DFT results

* Ti₂VW(110) in Fm3̄m, cubic: r2SCAN+rVV10 work function φ 4.37 eV
* Hf₂TiNbC₄(111) in P2/m, monoclinic: r2SCAN meta-GGA work function φ 3.76 eV
* Y₃InS(103) in Pnma, orthorhombic: r2SCAN+rVV10 work function φ 3.23 eV
* Ni₂TiSn(001) in P4/mmm, tetragonal, ISPIN = 1: r2SCAN meta-GGA work function φ 4.68 eV
* CoPd(101) in P4/nmm, tetragonal: r2SCAN meta-GGA work function φ 4.65 eV
* Ni₆SnSb(112) in P4/mmm, tetragonal, ISPIN = 1: r2SCAN meta-GGA work function φ 4.71 eV
* LiPt₂Be(331) in Fm3̄m, cubic: r2SCAN meta-GGA work function φ 4.04 eV
* Li₄Lu₅Zr₁₀N₂₀(001) in C2/m, monoclinic: DFT (PBEsol) work function φ 3.98 eV
* L12 YPt₃(110): r2SCAN meta-GGA work function φ 4.26 eV
* CaBe2Te2 in R-3m, (10-17) surface: r2SCAN+rVV10 work function φ 3.13 eV
* Lu2NiAl in Fm-3m, (331) surface: r2SCAN meta-GGA work function φ 3.44 eV
* Hf₂AlGe(110) in Amm2, orthorhombic: DFT (PBEsol) work function φ 4.42 eV
* PtCu₂Au₅(113) in P4/mmm, tetragonal: r2SCAN meta-GGA work function φ 5.10 eV
* BaMgSb(001) in P4/nmm, tetragonal: r2SCAN meta-GGA work function φ 2.75 eV
* BaPd2Sn in Pnma, (210) surface: r2SCAN meta-GGA work function φ 3.43 eV
* Zr₃CuN(011) in Cmcm, orthorhombic: r2SCAN meta-GGA work function φ 3.51 eV
* W₂Mn₄Fe₈Si₄Bi₅(100) in Cmmm, orthorhombic: r2SCAN meta-GGA work function φ 4.35 eV
* Zr5Pt2In4 in Pnma, (410) surface: r2SCAN meta-GGA work function φ 4.04 eV
* Ti2ReAl in Pmma, (001) surface: r2SCAN meta-GGA work function φ 4.47 eV
* KTaW₂Te₃(101) in P2₁/m, monoclinic: r2SCAN+rVV10 work function φ 4.39 eV
* Ti₂Ta₂Ni₁₁Te(001) in I4̄m2, tetragonal, ISPIN = 1: r2SCAN meta-GGA work function φ 4.38 eV
* KLa₂Te₃(011) in Immm, orthorhombic: r2SCAN+rVV10 work function φ 1.90 eV
* Mn₂CoSn₃(041) in Cmmm, orthorhombic: r2SCAN meta-GGA work function φ 4.21 eV
* Pt₃AgSn₆(110) in I4/mmm, tetragonal: r2SCAN meta-GGA work function φ 4.38 eV